r2SCAN+U predicts that FeSbO2F2 (C2/c, No. 15) has a formation energy of -2.08 eV per atom. r2SCAN+U gives a substitutionally disordered alloy of Gd0.375Y0.625TiO3 (Pnma, No. 62) a formation energy of -3.58 eV per atom. DFT-r2SCAN predicts that TiAl3C3 (P63/mmc) has a formation energy of -0.37 eV per atom. r2SCAN+rVV10 predicts that Nb2PtSe7 (C2/m) has a formation energy of -0.74 eV per atom. DFT-r2SCAN gives Bi2Nb3S6 (P63/mcm, No. 193) a formation energy of -1.06 eV per atom. DFT-r2SCAN gives a random alloy of Ca2Ru0.5Sb1.5O7 (Fd-3m) a formation energy of -2.23 eV per atom. DFT-r2SCAN gives ZnGaON (Pca21, No. 29) a formation energy of -1.14 eV per atom. DFT-r2SCAN predicts that a substitutionally disordered alloy of ZrV1.5Zn0.5 (Fd-3m, No. 227) has a formation energy of -0.06 eV per atom.